Computed values

| crystal | case | theory | remark | result |
|---|---|---|---|---|
| rock-salt Zn0.67Mg0.33O doped with 16.7 at.% Sr (cation basis) | unstressed, disorder represented by a single Zn24Mg16Sr8O48 quasirandom cell | r2SCAN | not checked against measurements | lattice parameter a 4.464 Å |
| anatase TiO2 with 4 V for Ti and 1 Ti vacancy in 16 formula units | lowest arrangement found, stress-free | HSE06 on r2SCAN+rVV10 geometries | the same calculation in r2SCAN+rVV10 missed its lab check; these methods wrongly put other TiO2 phases below rutile | energy with the rutile phase taken as zero -95.6 meV per formula unit |